Crystal, Theory, Remark, ΔE of reaction with adsorbates at infinite separation [eV]
the reaction SiH2I2* → SiHI2* + H* on Ru/Si-terminated CsCl-type RuSi(110), r2SCAN+rVV10//rev-vdW-DF2, not checked against measurements, -0.43